Calculated properties

## α-quartz SiO₂(101̄0) with 7.6 vicinal silanols per nm², reaction O-H* + AlMe3 → O-AlMe2* + CH4 (first ligand exchange), slab model with a 1.31 nm² lateral cell
RPBE//r2SCAN+rVV10 results
remark: not checked against measurements
adsorption energy before reaction (negative if bound): -0.08 eV
reaction energy from separated reactants to separated products: -1.96 eV
ΔE_rxn from the separated reactants to the adsorbed products, prior to desorption: -1.83 eV
energy of desorption of the gaseous product: -0.13 eV

## Ge(100)-(2×1), with one SH and one H on each dimer, and every SH on the same side of the row, etch step (*Ge)2(*GeH)Ge(SH) + HCl(g) → (*Ge)2(*GeH)GeCl + H2S(g) (HCl replacing SH), at the Ge that starts bonded to S at 2.27, Ge at 2.45, Ge at 2.46 and Ge at 2.51 Å, whose 2.27 Å bond breaks, 1.28 nm² cell
HSE06-D3(BJ)//r2SCAN+rVV10 with a ωB97M-V cluster correction results
remark: not checked against measurements
reactant adsorption energy (negative if bound): -0.32 eV
reaction energy from separated reactants to separated products: -0.18 eV
ΔE (separated reactants → adsorbed products): -0.42 eV
desorption energy E_des of the volatile product: 0.24 eV

## β-Si₃N₄(0001) functionalized with 6.0 NH₂ and 6.0 NH per square nanometer, reaction N-H* + SiH2Me2 → N-SiHMe2* + H2 (first ligand exchange), simulation box cross-sectional area: 1.50 nm2
HSE06-D3(BJ)//r2SCAN+rVV10 results
remark: not checked against measurements
reactant adsorption energy (negative if bound): -0.41 eV
reaction energy from separated reactants to separated products: -0.74 eV
reaction energy from separated reactants to separated products at the most favorable site found: -0.81 eV
energy of the adsorbed products relative to the separated reactants, prior to desorption: -0.82 eV
volatile by-product desorption energy: 0.08 eV

## sixfold-coordinated site on the α-AlF₃ (011̄2) surface, ligand transfer F* + BBr3 → Br* + BFBr2, which hands Br to a top Al atom (originally bonded to 6 F), periodic surface cell, 1.92 nm² in area
ωB97M-V//r2SCAN+rVV10 results
remark: not checked against measurements
adsorption energy before reaction (negative if bound): -1.14 eV
reaction energy from the separated reactants to the separated products: -0.38 eV
ΔE_rxn (separated reactants → adsorbed products, before desorption): -1.43 eV
ΔE_des of the gaseous product: 1.05 eV

## wurtzite ZnO(0001) with a bridging hydroxyl coverage of 5.6 OH/nm², reaction O-In(NMe2)2* + H2O → O-In(NMe2)(OH)* + HNMe2 (co-reactant's ligand exchange; following O-H* + In(NMe2)3 → O-In(NMe2)2* + HNMe2; the grafted In is bonded to one O and one OH of the surface), slab model with a 1.08 nm² lateral cell
rev-vdW-DF2//r2SCAN+rVV10 results
remark: not checked against measurements; the polar slab has an unscreened field; the reference surface relaxed to a lower form
adsorption energy before reaction (negative if bound): -1.15 eV
reaction energy from separated reactants to separated products: 0.14 eV
reaction energy at the most stable site found, from separated reactants to separated products: -0.35 eV
ΔE_rxn from the separated reactants to the adsorbed products, prior to desorption: -1.10 eV
energy of desorption of the gaseous product: 1.24 eV

## H-terminated C(001)-2×1 diamond, reaction NH2(g) + H* → NH3(g) (abstraction by a radical) at a surface C atom, slab model with a 1.01 nm² lateral cell
HSE06-D3(BJ)//r2SCAN+rVV10 with a CCSD(T) cluster correction results
remark: not checked against measurements
adsorption energy before reaction (negative if bound): -0.11 eV
reaction energy from separated reactants to separated products: -0.13 eV
ΔE_rxn from the separated reactants to the adsorbed products, prior to desorption: -0.33 eV
energy of desorption of the gaseous product: 0.21 eV

## GaN(0001) with 3 Cl per 4 outermost Ga atoms, ligand transfer Cl* + H(Me2amd) → Me2amd* + HCl (Me2amd = N,N'-dimethylacetamidinate), which hands Me2amd to a top Ga atom (originally bonded to 3 N and 2 Cl), periodic surface cell, 1.05 nm² in area
HSE06-D3(BJ)//r2SCAN+rVV10 results
remark: not checked against measurements; the polar slab has an unscreened field
adsorption energy before reaction (negative if bound): -0.50 eV
reaction energy from the separated reactants to the separated products: 0.28 eV
ΔE_rxn (separated reactants → adsorbed products, before desorption): 0.56 eV
net reaction energy including product desorption, relative to the separated reactants, for the lowest-energy surface form found: 0.15 eV

## clean InN(0001) surface with indium adatoms in a (2×2) arrangement, reaction NH3(g) → NH2* + H* (dissociative adsorption; NH2 goes to the In rest atom and H to the In adatom) at an adatom and the nearest rest atom (bare In and bare In), slab model with a 1.30 nm² lateral cell
r2SCAN+rVV10 results
remark: not checked against measurements
adsorption energy before reaction (negative if bound): -1.42 eV

## clean GaAs(111)B-2×2, reaction Si2H6(g) → SiH3* + SiH3* (dissociative adsorption) at two atoms of one trimer (bare As and bare As), 1.66 nm² cell
ωB97M-V//r2SCAN+rVV10 results
remark: not checked against measurements
adsorption energy before reaction (negative if bound): -0.51 eV
E(product) − E(separated reactants): -0.58 eV

## H-covered AlN(0001̄), reaction NH2(g) + H* → NH3(g) (abstraction by a radical) at a surface N atom, θ(H) = 3/4 of atop sites, 1.00 nm² surface cell
HSE06-D3(BJ)//r2SCAN+rVV10 results
remark: not checked against measurements
reactant adsorption energy (negative if bound): -0.48 eV
reaction energy from separated reactants to separated products: -0.01 eV
energy of the adsorbed products relative to the separated reactants, prior to desorption: -0.47 eV
volatile by-product desorption energy: 0.46 eV

## Si0.5Ge0.5(100)-(2×1), with one Cl on each dimer atom, etch step (*Ge)2SiCl2 + Cl2(g) → (*Ge)SiCl3 + *GeCl (Cl2 breaking the Si-Ge back bond; once the site has reacted with 1 Cl2), at the Si that starts bonded to Cl at 2.03, Cl at 2.09, Ge at 2.37 and Ge at 2.43 Å, whose 2.43 Å bond breaks, 1.22 nm² cell
rev-vdW-DF2//r2SCAN+rVV10 results
remark: not checked against measurements; includes the strain of a crowded layer; one random arrangement of the alloy
reactant adsorption energy (negative if bound): -0.24 eV
energy change on forming the product from the separated reactants: -2.09 eV
reaction energy from separated reactants to product at the most favorable site found: -2.44 eV

## adsorbate-free Co(0001), reaction AlMe2(OiPr) → AlMe(OiPr)* + Me* (dissociative adsorption), slab model with a 0.84 nm² lateral cell
rev-vdW-DF2//r2SCAN+rVV10 results
remark: not checked against measurements
adsorption energy before reaction (negative if bound): -1.58 eV
E(product) − E(separated reactants): -1.95 eV
reaction energy at the most stable site found, from separated reactants to product: -2.01 eV

## MgF₂(110) slab, ligand transfer F* + Al(C2H5)3 → C2H5* + AlF(C2H5)2, which hands C2H5 to a top Mg atom (originally bonded to 5 F), periodic surface cell, 1.58 nm² in area
rev-vdW-DF2//r2SCAN+rVV10 results
remark: not checked against measurements
adsorption energy before reaction (negative if bound): -1.45 eV
reaction energy from the separated reactants to the separated products: 1.65 eV
ΔE_rxn (separated reactants → adsorbed products, before desorption): -0.73 eV
ΔE_des of the gaseous product: 2.37 eV
net reaction energy including product desorption, relative to the separated reactants, for the lowest-energy surface form found: 1.39 eV

## NH₂- and H-passivated Si(100)-2×1 with one of each per dimer, lined up on opposite sides of the dimer row, reaction N-H* + Ti(NMe2)4 → N-Ti(NMe2)3* + HNMe2 (first ligand exchange), simulation box cross-sectional area: 1.18 nm2
rev-vdW-DF2//r2SCAN+rVV10 results
remark: not checked against measurements
reactant adsorption energy (negative if bound): -0.66 eV
reaction energy from separated reactants to separated products: -0.50 eV
energy of the adsorbed products relative to the separated reactants, prior to desorption: -0.54 eV
volatile by-product desorption energy: 0.04 eV

## bare α-Al2O3(1-102), etch step *Al + *OH + HF(g) → *Al-F + H2O(g) (HF turning OH into H2O; once the site has reacted with 1 HF), 1.22 nm² cell
rev-vdW-DF2//r2SCAN+rVV10 results
remark: not checked against measurements
reactant adsorption energy (negative if bound): -1.33 eV
reaction energy from separated reactants to separated products: 1.64 eV
ΔE (separated reactants → adsorbed products): -0.58 eV

## pristine (001) facet of anatase TiO₂, etch step *Ti + *OH + HCl(g) → *Ti-Cl + H2O(g) (HCl turning OH into H2O; once the site has reacted with 1 HCl), periodic surface cell, 1.28 nm² in area
HSE06-D3(BJ)//r2SCAN+rVV10 results
remark: not checked against measurements; the surface is metastable, as it has a lower form
adsorption energy before reaction (negative if bound): -0.42 eV